| Crystal | System | Method | Remark | Result |
|---|---|---|---|---|
| shorted Hf₀.₅Zr₀.₅O₂-based FeCAP (Pca21 phase, (111) orientation) with Pt(111) electrodes | 6 cation planes thick, ordered alloy, fcc Pt strained to fit the film, abrupt single-domain model, polarization counted from cubic fluorite, with Al in place of all the outermost cations and 1/2 O removed for each outermost cation at its top interface, polarized toward the top interface | TASK on r²SCAN+rVV10 geometries | not checked against measurements; an electrode reconstructed | out-of-plane electric field Ez inside the film (negative if antiparallel to P) 3.6 MV/cm |
| shorted FeCAP made of (001)-oriented Pca21 Hf₀.₅Zr₀.₅O₂ and Mo(110) electrodes | 8 cation planes thick, ordered alloy, bcc Mo strained to fit the film, abrupt single-domain model, polarization counted from cubic fluorite, with 1/2 O added and 1/2 H added for each outermost cation at its top interface, polarized toward the top interface | LDA on r²SCAN+rVV10 geometries | not checked against measurements | out-of-plane electric field Ez inside the film (negative if antiparallel to P) -0.2 MV/cm |
| a shorted capacitor of wurtzite Al0.67Sc0.33N (0001) between Pd(110) electrodes | 8 cation planes thick, ordered alloy with zigzag chains of the rarer cation, fcc Pd strained to fit the film, abrupt single-domain model | RPBE on r²SCAN+rVV10 geometries | not checked against measurements; the electrode is strained by up to 5.6%; an electrode reconstructed | out-of-plane electric field Ez inside the film (negative if antiparallel to P) -4.2 MV/cm |
| a shorted capacitor of polar (Pca21) ZrO2 (001) between WSi2(110) electrodes | 8 cation planes thick, tetragonal WSi2 strained to fit the film, abrupt single-domain model, polarization counted from cubic fluorite | r²SCAN+rVV10 | not checked against measurements; the electrode is strained by up to 7.2% | out-of-plane electric field Ez inside the film (negative if antiparallel to P) 6.0 MV/cm |
| short-circuited Mo(110)/wurtzite Al₀.₆₇Sc₀.₃₃N(0001)/Mo(110) capacitor | 8 cation planes thick, ordered alloy with zigzag chains of the rarer cation, bcc Mo strained to fit the film, abrupt single-domain model, with 1/3 N removed for each outermost cation at its top interface, polarized away from the top interface | PBEsol on r²SCAN+rVV10 geometries | not checked against measurements | out-of-plane electric field Ez inside the film (negative if antiparallel to P) 3.3 MV/cm |
| a shorted capacitor of tetragonal (P4mm) PbZr0.5Ti0.5O3 (001) between V(001) electrodes | 16 cation planes thick, ending in (Zr,Ti)O2 below and PbO above, ordered alloy, bcc V strained to fit the film, single domain, polarized away from the top interface | r²SCAN+rVV10 | not checked against measurements; the electrode is strained by up to 5.3%; an interface reacted; carriers spilled into the film in r2SCAN+rVV10, so barriers and fields reflect a pinned band edge, not the interface | out-of-plane electric field Ez inside the film (negative if antiparallel to P) -5.0 MV/cm |
| KNbO₃(001) thin-film capacitor (polar tetragonal P4mm phase) with Co-terminated CoAl(001) electrodes at zero bias (short circuit) | 16 cation planes thick, ending in NbO2 below and KO above, CsCl-type CoAl strained to fit the film, abrupt single-domain model, polarized toward the top interface | RPBE on r²SCAN+rVV10 geometries | not checked against measurements; carriers spilled into the film in r2SCAN+rVV10, so barriers and fields reflect a pinned band edge, not the interface | out-of-plane electric field Ez inside the film (negative if antiparallel to P) -1.8 MV/cm |
| a shorted capacitor of wurtzite AlN (0001) between TaC(110) electrodes | 8 cation planes thick, rock-salt TaC strained to fit the film, abrupt single-domain model | TASK on r²SCAN+rVV10 geometries | not checked against measurements; an electrode reconstructed | out-of-plane electric field Ez inside the film (negative if antiparallel to P) -0.5 MV/cm |
| a shorted capacitor of tetragonal (P42/nmc) ZrO2 (100) between Ir(110) electrodes | 8 cation planes thick, clamped to the polar phase's lattice, pseudocubic indices, fourfold axis in the plane along the polar phase's long axis, fcc Ir strained to fit the film, abrupt single-domain model | r²SCAN+rVV10 | not checked against measurements | through-thickness electric field in the film (absolute value) 0.4 MV/cm |
| short-circuited Pt(111)/wurtzite AlN(0001)/Pt(111) capacitor | 8 cation planes thick, fcc Pt strained to fit the film, abrupt single-domain model, with 1 N removed and 1 O added for each outermost cation at its top interface, polarized toward the top interface | r²SCAN+rVV10 | not checked against measurements; an electrode reconstructed | out-of-plane electric field Ez inside the film (negative if antiparallel to P) -15.0 MV/cm |
| short-circuited Pt(111)/wurtzite Al₀.₆₇Sc₀.₃₃N(0001)/Pt(111) capacitor | 8 cation planes thick, ordered alloy with zigzag chains of the rarer cation, fcc Pt strained to fit the film, abrupt single-domain model, with 1 N removed and 1 O added for each outermost cation at its top interface, polarized away from the top interface | r²SCAN+rVV10 | not checked against measurements | out-of-plane electric field Ez inside the film (negative if antiparallel to P) 2.3 MV/cm |
| short-circuited capacitor of tetragonal P42/nmc HfO₂(100) with Ta-terminated TaN(111) electrodes | 8 cation planes thick, clamped to the polar phase's lattice, pseudocubic indices, fourfold axis in the plane along the polar phase's long axis, rock-salt TaN strained to fit the film, abrupt single-domain model | TASK on r²SCAN+rVV10 geometries | not checked against measurements; an electrode reconstructed | through-thickness electric field in the film (absolute value) 0.1 MV/cm |
| Pca2_1 Hf₀.₅Zr₀.₅O₂(001) ferroelectric capacitor with Si-terminated CoSi₂(001) electrodes under short-circuit boundary conditions | 8 cation planes thick, ordered alloy, fluorite-type CoSi2 strained to fit the film, abrupt single-domain model, polarization counted from cubic fluorite, with 1/2 O removed and 1/2 F added for each outermost cation at its top interface, polarized away from the top interface | LDA on r²SCAN+rVV10 geometries | not checked against measurements; the electrode is strained by up to 5.1% | out-of-plane electric field Ez inside the film (negative if antiparallel to P) 1.8 MV/cm |
| a shorted capacitor of polar (Pca21) Hf0.5Zr0.5O2 (001) between Ti-ended TiN(111) electrodes | 8 cation planes thick, ordered alloy, rock-salt TiN strained to fit the film, abrupt single-domain model, polarization counted from cubic fluorite, with La in place of all the outermost cations and 1/2 O removed for each outermost cation at its top interface, polarized toward the top interface | RPBE on r²SCAN+rVV10 geometries | not checked against measurements; sensitive to spin | out-of-plane electric field Ez inside the film (negative if antiparallel to P) 0.5 MV/cm |
| shorted FeCAP made of (111)-oriented Pca21 Hf₀.₅Zr₀.₅O₂ and Ru(0001) electrodes | 6 cation planes thick, ordered alloy, hcp Ru strained to fit the film, single domain, polarization counted from cubic fluorite, with Ga in place of all the outermost cations and 1/2 O removed for each outermost cation at its top interface, polarized toward the top interface | PBEsol on r²SCAN+rVV10 geometries | not checked against measurements; an interface reacted | out-of-plane electric field Ez inside the film (negative if antiparallel to P) 5.4 MV/cm |
| ferroelectric Pca2_1 ZrO₂(001) film sandwiched between Ti-terminated TiN(111) electrodes under short-circuit conditions | 10 cation planes thick, rock-salt TiN strained to fit the film, abrupt single-domain model, polarization counted from cubic fluorite | LDA on r²SCAN+rVV10 geometries | not checked against measurements; a band edge is near the Fermi level in r2SCAN+rVV10, so carriers may spill into the film | out-of-plane electric field Ez inside the film (negative if antiparallel to P) -2.4 MV/cm |
| short-circuited ZrN(111)/wz-Ga₀.₆₇Sc₀.₃₃N(0001)/ZrN(111) heterostructure with each electrode terminated by its N plane | 8 cation planes thick, ordered alloy with zigzag chains of the rarer cation, rock-salt ZrN strained to fit the film, abrupt single-domain model | PBEsol on r²SCAN+rVV10 geometries | not checked against measurements; an electrode reconstructed | out-of-plane electric field Ez inside the film (negative if antiparallel to P) -7.8 MV/cm |
| t-PbZr₀.₅Ti₀.₅O₃(001) (space group P4mm) between TiC(001) electrodes in short circuit | 17 cation planes thick, ending in PbO, ordered alloy, rock-salt TiC strained to fit the film, abrupt single-domain model | r²SCAN+rVV10 | not checked against measurements; the electrode is strained by up to 7.7%; a band edge is near the Fermi level in r2SCAN+rVV10, so carriers may spill into the film | out-of-plane electric field Ez inside the film (negative if antiparallel to P) -4.2 MV/cm |
| shorted FeCAP made of (001)-oriented Pca21 HfO₂ and Rh(111) electrodes | 8 cation planes thick, fcc Rh strained to fit the film, abrupt single-domain model, polarization counted from cubic fluorite | r²SCAN+rVV10 | not checked against measurements; the electrode is strained by up to 5.8% | out-of-plane electric field Ez inside the film (negative if antiparallel to P) 4.0 MV/cm |